SCAN+rVV10 run on GaAlN2 (R-3m), +0.75% uniaxial strain along [0001] finished: strain energy per atom = 0.846 meV/atom, uniaxial tensile stress (negative in compression) = 4.843 GPa
r2SCAN run on Be₂Hg₄TeSe₅ (Cm), biaxial ε_∥ = -1.5%, (001) plane finished: strain energy per atom = 3.890 meV/atom, average in-plane stress (σ_xx + σ_yy)/2 (tensile > 0) = -1.647 GPa
r2SCAN run on YScIn2N4 (P4mm), -3% uniaxial strain along [001], other dimensions held finished: strain energy per atom = 13.24 meV/atom, uniaxial tensile stress (negative in compression) = -11.26 GPa
r²SCAN+rVV10+SOC run on Ga₂AlBP₄ (P3m1), biaxial ε_∥ = -1.5%, (10-10) plane finished: strain energy per atom = 5.975 meV/atom, average in-plane stress (σ_xx + σ_yy)/2 (tensile > 0) = -3.589 GPa
MS2 run on MgZrIrIn (F-43m), +1.5% uniaxial deformation along [110] finished: strain energy per atom = 1.745 meV/atom, uniaxial tensile stress (negative in compression) = 2.162 GPa
PBEsol run on Na₃InI₂Cl₄ (P-1), biaxial ε_∥ = +1%, (001) plane finished: strain energy per atom = 0.505 meV/atom, average in-plane stress (σ_xx + σ_yy)/2 (tensile > 0) = 0.274 GPa
r2SCAN run on InAlN2 (P3m1), +1.5% uniaxial strain along [0001], other dimensions held finished: strain energy per atom = 2.853 meV/atom, uniaxial tensile stress (negative in compression) = 4.915 GPa
SevenNet-0+D3(BJ) (machine-learned potential) run on HgZn₃Se₂Te₂ (P3m1), -1.5% uniaxial deformation along [11-20] finished: strain energy per atom = 0.627 meV/atom, uniaxial tensile stress (negative in compression) = -0.493 GPa
r²SCAN+rVV10+SOC run on YInGe₂O₇ (C2), biaxial ε_∥ = -2%, (001) plane finished: strain energy per atom = 6.236 meV/atom, average in-plane stress (σ_xx + σ_yy)/2 (tensile > 0) = -3.807 GPa
optPBE-vdW run on CaPb2SnTe4 (P2/m), +2.4% uniaxial strain along [001] finished: strain energy per atom = 2.618 meV/atom, uniaxial tensile stress (negative in compression) = 1.027 GPa
PBEsol run on Zr3GeO8 (I-42m), +2.25% shear strain between [001] and [110] finished: strain energy per atom = 0.534 meV/atom, stress in shear = 0.709 GPa
LAK run on ordered AlP₀.₂Sb₀.₈ (I-4), biaxial ε_∥ = +2.4%, (001) plane finished: strain energy per atom = 9.736 meV/atom, average in-plane stress (σ_xx + σ_yy)/2 (tensile > 0) = 2.220 GPa
vdW-DF2 run on MgZn₃Se₂Te₂ (P3m1), -3.6% biaxial (0001) strain at constant perpendicular cell length finished: strain energy per atom = 24.05 meV/atom, average in-plane stress (σ_xx + σ_yy)/2 (tensile > 0) = -3.825 GPa
PBEsol run on HfO2 (Pca21), -3% uniaxial strain along [010], other dimensions held finished: strain energy per atom = 13.18 meV/atom, uniaxial tensile stress (negative in compression) = -12.38 GPa
r2SCAN run on Fr₃CsPt₂H₄ (Amm2), biaxial ε_∥ = -1.5%, (100) plane finished: strain energy per atom = 1.607 meV/atom, average in-plane stress (σ_xx + σ_yy)/2 (tensile > 0) = -0.640 GPa
r2SCAN run on chalcopyrite AIS (I-42d), +1% uniaxial deformation along [100] finished: strain energy per atom = 0.191 meV/atom, uniaxial tensile stress (negative in compression) = 0.253 GPa
MACE-MPA-0 (machine-learned potential) run on InGaAl2N4 (Amm2), -1.5% biaxial strain in the (001) plane finished: strain energy per atom = 3.845 meV/atom, average in-plane stress (σ_xx + σ_yy)/2 (tensile > 0) = -3.421 GPa
GFN1-xTB (tight binding) run on α-gallium(III) oxide, +1.5% uniaxial deformation along [1-100] finished: strain energy per atom = 0.736 meV/atom, uniaxial tensile stress (negative in compression) = 1.331 GPa
r²SCAN+D3(BJ) run on Al₂Se₅ (C2/m), -1% uniaxial deformation along [010] finished: strain energy per atom = 0.731 meV/atom, uniaxial tensile stress (negative in compression) = -0.947 GPa
MACE-MPA-0 (machine-learned potential) run on BaCuSn3 (I4mm), +1% biaxial strain in the (100) plane finished: strain energy per atom = 0.842 meV/atom, average in-plane stress (σ_xx + σ_yy)/2 (tensile > 0) = 0.482 GPa
r²SCAN+D4 run on InAl₂N₃ (I-4m2), +3% uniaxial deformation along [110] finished: strain energy per atom = 5.548 meV/atom, uniaxial tensile stress (negative in compression) = 5.322 GPa
rev-vdW-DF2 run on Rb₂PdOSe (Imm2), +3.6% shear, axes [010] and [001] finished: strain energy per atom = 0.856 meV/atom, stress in shear = 0.270 GPa
PET-OMAD-S (machine-learned potential) run on In2Al5As4P3 (R3m), -1% biaxial strain in the (0001) plane finished: strain energy per atom = 2.092 meV/atom, average in-plane stress (σ_xx + σ_yy)/2 (tensile > 0) = -1.473 GPa
rMS-RPBEl run on Sc₂InAlN₄ (R-3m), biaxial ε_∥ = -0.75%, (0001) plane finished: strain energy per atom = 2.154 meV/atom, average in-plane stress (σ_xx + σ_yy)/2 (tensile > 0) = -3.717 GPa
PET-OMat-S (machine-learned potential) run on LaRu2Si2N (I4/mmm), +3% uniaxial strain along [110] finished: strain energy per atom = 7.158 meV/atom, uniaxial tensile stress (negative in compression) = 4.748 GPa
r²SCAN+D3(BJ) run on PoTeSe₄ (P2/m), +3.6% shear, axes [100] and [010] finished: strain energy per atom = 3.334 meV/atom, stress in shear = 1.037 GPa
r²SCAN+SOC run on Rb₂Ag₂SeTe (P-6m2), biaxial ε_∥ = -1%, (10-10) plane finished: strain energy per atom = 1.003 meV/atom, average in-plane stress (σ_xx + σ_yy)/2 (tensile > 0) = -0.508 GPa
PBEsol run on In₂P₂S₂Te₅Se (P1), -0.5% uniaxial deformation along [010] finished: strain energy per atom = 0.039 meV/atom, uniaxial tensile stress (negative in compression) = -0.091 GPa
PET-OMAD-S (machine-learned potential) run on LuMgNO (P4/mmm), +3% biaxial (110) strain at constant perpendicular cell length finished: strain energy per atom = 23.20 meV/atom, average in-plane stress (σ_xx + σ_yy)/2 (tensile > 0) = 10.03 GPa
r2SCAN run on Al3GaO6 (Pc), +2% uniaxial strain along [010], other dimensions held finished: strain energy per atom = 4.813 meV/atom, uniaxial tensile stress (negative in compression) = 8.716 GPa
MACE-MPA-0 (machine-learned potential) run on ordered Ta₀.₅Nb₀.₅Mo₄ (Cmmm), +2% biaxial (001) strain at constant perpendicular cell length finished: strain energy per atom = 25.00 meV/atom, average in-plane stress (σ_xx + σ_yy)/2 (tensile > 0) = 11.68 GPa
GFN1-xTB (tight binding) run on titania(B) (C2/m), -0.5% uniaxial deformation along [010] finished: strain energy per atom = 0.147 meV/atom, uniaxial tensile stress (negative in compression) = -0.905 GPa